{"compound": "Co2NiZr2", "space_group": "Immm", "method": "LDA", "remark": "doubtful: it includes the strain energy of another functional's geometry", "ΔHf [eV atom⁻¹]": -0.39}
{"compound": "In4LaRh2Y", "space_group": "C2/m", "system": "2 + 2 superlattice", "method": "vdW-DF-cx", "remark": "doubtful: it includes the strain energy of another functional's geometry", "ΔHf [eV atom⁻¹]": -0.62}
{"compound": "Hf4AgHgN2", "space_group": "P-6m2", "system": "1 + 1 superlattice", "method": "LDA+SOC", "remark": "doubtful: it includes the strain energy of another functional's geometry", "ΔHf [eV atom⁻¹]": -1.18}
{"compound": "CoSi2V", "space_group": "P4/nmm", "method": "GAM", "ΔHf [eV atom⁻¹]": -0.83}
{"compound": "As2In2SSeZn2", "space_group": "Pm", "system": "2 + 2 superlattice", "method": "GGA-PBEsol", "ΔHf [eV atom⁻¹]": -0.39}
{"compound": "HfZrFeNi", "space_group": "Amm2", "method": "optB86b-vdW", "remark": "doubtful: it includes the strain energy of another functional's geometry", "ΔHf [eV atom⁻¹]": -0.35}
{"compound": "MoNbSe4", "space_group": "P3m1", "system": "3 + 3 superlattice", "method": "r2SCAN+D3(BJ)", "ΔHf [eV atom⁻¹]": -0.85}
{"compound": "Sr2Mg2BiSb", "space_group": "P4/nmm", "system": "2 + 2 superlattice", "method": "SOGGA", "ΔHf [eV atom⁻¹]": -0.69}
{"compound": "Pb3SSeSn3Te4", "space_group": "P1", "system": "2 + 2 superlattice", "method": "BEEF-vdW", "ΔHf [eV atom⁻¹]": -0.41}
{"compound": "Gd2B3C2", "space_group": "Cmmm", "method": "HSE", "remark": "doubtful: it includes the strain energy of another functional's geometry", "ΔHf [eV atom⁻¹]": -0.49}
{"compound": "BaPtGaSnGe", "space_group": "Amm2", "system": "2 + 2 superlattice", "method": "r²SCAN", "ΔHf [eV atom⁻¹]": -0.71}
{"compound": "C2CrHfN2Ti2", "space_group": "Cm", "system": "2 + 2 superlattice", "method": "r²SCAN", "remark": "doubtful: it includes the strain energy of another functional's geometry", "ΔHf [eV atom⁻¹]": -1.24}
{"compound": "Te2TiZr", "space_group": "P-6m2", "system": "2 + 2 superlattice", "method": "PET-MAD-S 1.6 (machine-learned potential)", "ΔHf [eV atom⁻¹]": -0.89}
{"compound": "AlGaRh2", "space_group": "P-3m1", "system": "3 + 3 superlattice", "method": "GGA-PBEsol", "ΔHf [eV atom⁻¹]": -0.90}
{"compound": "Cd3MgSe4", "space_group": "R3m", "method": "BLYP", "remark": "doubtful: it includes the strain energy of another functional's geometry", "ΔHf [eV atom⁻¹]": -0.89}
{"compound": "Cd3Tl3Zr", "space_group": "R-3m", "system": "1 + 1 superlattice", "method": "r²SCAN", "ΔHf [eV atom⁻¹]": -0.02}
{"compound": "AuCd2In2Rh", "space_group": "P4/mmm", "system": "4 + 4 superlattice", "method": "PET-MAD-S 1.6 (machine-learned potential)", "ΔHf [eV atom⁻¹]": -0.24}
{"compound": "CoFeZr4", "space_group": "I422", "method": "MACE-MPA-0 (machine-learned potential)", "ΔHf [eV atom⁻¹]": -0.20}
{"compound": "Zr2CoNiGe2", "space_group": "Pmc21", "system": "1 + 1 superlattice", "method": "GGA-PBEsol", "ΔHf [eV atom⁻¹]": -0.82}
{"compound": "CePt4", "space_group": "I4/mmm", "method": "GGA-PBEsol", "ΔHf [eV atom⁻¹]": -0.53}
{"compound": "AlNbRu2", "space_group": "P4/mmm", "method": "r²SCAN", "ΔHf [eV atom⁻¹]": -0.68}
{"compound": "LaCoIn2Bi", "space_group": "P4/mmm", "method": "vdW-DF", "ΔHf [eV atom⁻¹]": -0.29}
{"compound": "La2ZrTiSiGe", "space_group": "P2221", "system": "1 + 1 superlattice", "method": "rSCAN", "remark": "doubtful: it includes the strain energy of another functional's geometry", "ΔHf [eV atom⁻¹]": -0.67}
{"compound": "TiNi2SiGe", "space_group": "P4/mmm", "system": "2 + 2 superlattice", "method": "MACE-MPA-0 (machine-learned potential)", "ΔHf [eV atom⁻¹]": -0.55}
{"compound": "Ir10TaTi", "space_group": "Pmma", "system": "2 + 2 superlattice", "method": "GGA-PBEsol", "ΔHf [eV atom⁻¹]": -0.43}
{"compound": "AuCuHgLa", "space_group": "C2/m", "system": "2 + 2 superlattice", "method": "HSE", "ΔHf [eV atom⁻¹]": -0.45}
{"compound": "Mo2FeCoIr4", "space_group": "Pmmm", "system": "2 + 2 superlattice", "method": "MACE-MPA-0 (machine-learned potential)", "ΔHf [eV atom⁻¹]": -0.16}
{"compound": "WHfS4", "space_group": "Cmm2", "method": "rev-vdW-DF2", "ΔHf [eV atom⁻¹]": -1.13}
{"compound": "BaCaGe2Hg2", "space_group": "P-3m1", "system": "1 + 1 superlattice", "method": "MS2", "remark": "doubtful: it includes the strain energy of another functional's geometry", "ΔHf [eV atom⁻¹]": -0.57}
{"compound": "tetragonal IrTi", "method": "HSE", "remark": "doubtful: it includes the strain energy of another functional's geometry", "ΔHf [eV atom⁻¹]": -1.03}
{"compound": "AlC2MgY6", "space_group": "P4/mmm", "system": "2 + 2 superlattice", "method": "r2SCAN+D3(BJ)-ATM", "ΔHf [eV atom⁻¹]": -0.46}
{"compound": "Al3Hf4In3Os2", "space_group": "P-3m1", "system": "2 + 2 superlattice", "method": "GGA-PBEsol", "ΔHf [eV atom⁻¹]": -0.25}